First-principles data

Compound & Symmetry & Theory & Dominant Raman mode frequency [cm⁻¹] & Raman peak area percent (strongest line) & Scattering efficiency of the most intense Raman band [×10⁻⁹ per cm per sr] & Combined scattering efficiency of all Raman-active modes [×10⁻⁹ per cm per sr] & Mean optical dielectric constant & observed \\
\hline
SrAg$_{2}$SnS$_{4}$ (strontium silver tin sulfide) & I222 & DFT-r2SCAN & 330 & 53 & 5600 & 11000 & 6.24 & - \\
SrTi(PO$_{4}$)$_{2}$ & C2/c & DFT-r2SCAN & 364 & 20 & 140 & 710 & 3.33 & - \\
Al$_{5}$As$_{3}$S$_{3}$ & Pmm2 & DFT-r2SCAN & 141 & 52 & 810 & 1600 & 6.05 & - \\
KSnAs (potassium tin arsenide) & P6$_{3}$mc & r2SCAN+rVV10 and r2SCAN & 188 & 36 & 1200 & 3400 & 8.75 & - \\
ordered GeSe$_{0.75}$S$_{0.25}$ & P$\bar{1}$ & r2SCAN+rVV10 and r2SCAN & 185 & 35 & 25000 & 72000 & 12.26 & - \\
SnHfSi$_{2}$O$_{7}$ & C2 & DFT-r2SCAN & 184 & 16 & 63 & 400 & 3.82 & - \\
Sb$_{2}$TeS$_{2}$ & R3m & r2SCAN+rVV10 and r2SCAN & 135 & 40 & 160000 & 390000 & 20.58 & - \\
Sr2MgBiSb & Cmc21 & r2SCAN+rVV10 and r2SCAN & 91 & 18 & 900 & 4900 & 8.99 & - \\
La$_{4}$N$_{2}$S$_{3}$ & Pnnm & DFT-r2SCAN & 201 & 19 & 470 & 2400 & 6.32 & - \\
stibioclaudetite (SbAsO3) & P21/c & r2SCAN+rVV10 and r2SCAN & 416 & 44 & 890 & 2000 & 4.30 & - \\
Al$_{3}$Ca$_{3}$SbSi$_{2}$O$_{14}$ & P321 & DFT-r2SCAN & 579 & 29 & 39 & 140 & 2.96 & - \\
divanadium pentoxide (V$_{2}$O$_{5}$) & Cmcm & r2SCAN+rVV10 and r2SCAN & 138 & 30 & 1400 & 4500 & 4.33 & V2O5 (Pmmn): electronic permittivity 4 \\
Ba$_{3}$SrTa$_{2}$O$_{9}$ (barium strontium tantalum oxide) & P6$_{3}$/m & DFT-r2SCAN & 79 & 21 & 86 & 410 & 3.71 & - \\
CaY$_{2}$SnO$_{6}$ (calcium yttrium tin oxide) & R3 & DFT-r2SCAN & 602 & 24 & 60 & 250 & 3.76 & - \\
BeSnP2 & I-42d & DFT-r2SCAN & 312 & 49 & 10000 & 21000 & 9.81 & - \\
Sr$_{2}$Hf$_{3}$O$_{8}$ (strontium hafnium oxide) & C2/m & DFT-r2SCAN & 649 & 18 & 39 & 220 & 3.53 & - \\